First-principles data

According to r²SCAN, Al3CuLa (I4mm, #107) has a density of states within about 0.2 eV of the Fermi energy of 0.262 states/eV per atom.
At the LDA level, the (11-20) facet of NiCoSi4 (R-3m, #166) (7.6 Å thin film) (remark: doubtful) shows a density of states within about 0.2 eV of the Fermi energy of 0.383 states/eV per atom.
At the GGA-PBEsol level, the (110) facet of cadmium selenide (Fm-3m, #225) (16.0 Å thin film) (remark: doubtful) shows a density of states within about 0.2 eV of the Fermi energy of 0.160 states/eV per atom.
At the PW91 level, WNb3 (Fm-3m, #225) shows a density of states within about 0.2 eV of the Fermi energy of 1.093 states/eV per atom and an avg. Fermi velocity vF of 5.722 10⁵ m/s.
According to GGA-PBE, the (110) facet of CoRuSi2 (P4/mmm, #123) (6.2 Å thin film) has a density of states within about 0.2 eV of the Fermi energy of 0.427 states/eV per atom.
According to GGA-PBEsol, Mo2As2O (R-3m) has a density of states within about 0.2 eV of the Fermi energy of 0.696 states/eV per atom.
According to SCC-DFTB (tight binding), the (11-20) facet of 2H-silver (4.4 Å thin film) has a density of states within about 0.2 eV of the Fermi energy of 0.363 states/eV per atom.
At the MS2 level, a (10-10) film of BiIn2Te3 (approximately 8 Å thick, {211} in cubic notation, with yttrium replacing the outermost indium) shows a density of states within about 0.2 eV of the Fermi energy of 0.335 states/eV per atom.